DFT results

At the DFT-r2SCAN level, a substitutional silver impurity at the indium site in Ca2Zn3In [Cm] (1 in 4) shows a substitution energy of 0.56 eV.